DFT results

## Mg4Zn2S4TeSe (Cm), [001]–[010] shear strain: +1.5%
PET-OMat-S (machine-learned potential) results
remark: without LO-TO splitting
top optical phonon: 339 cm⁻¹

## RbCdP (P4/nmm)
DFT-r2SCAN results
energy of formation: -0.5 eV per atom

## LuNi2Si2 (I4/mmm), +2% uniaxial strain parallel to [100]
r2SCAN+rVV10 results
density of states within about 0.2 eV of the Fermi level: 0.556 states/eV per atom
energy relative to the unstrained cell: 3.515 meV/atom
uniaxial stress, positive in tension: 4.012 GPa

## AlB2-type HfB2 (P6/mmm), biaxially strained by +2.25% in the (10-10) plane
DFT-r2SCAN results
density of states within about 0.2 eV of the Fermi level: 0.093 states/eV per atom
energy relative to the unstrained cell: 18.75 meV/atom
mean in-plane stress, positive in tension: 12.94 GPa

## TaNbWRu (P4mm)
r2SCAN+SOC results
energy of formation: -0.3 eV per atom

## YbHgSn (P63mc), biaxially strained by +2% in the (0001) plane
DFT-r2SCAN results
lowest optical phonon at the zone centre (negative if imaginary): 47.89 cm⁻¹

## ordered PbS0.25Se0.5Te0.25 (P4/mmm), biaxially strained by +1% in the (001) plane
DFT (LDA) results
volume: 28 Å³ per atom

## Al2BPAs2 (P3m1), pressure: 6 GPa
PET-MAD-S 1.6 (machine-learned potential) results
mean lattice thermal conductivity at 300 K: 29.84 W/(m K)
lattice thermal conductivity across the c axis at 300 K: 30.99 W/(m K)
lattice thermal conductivity along the c axis at 300 K: 27.55 W/(m K)
mean lattice thermal conductivity at 300 K with a single isotope of each element: 29.91 W/(m K)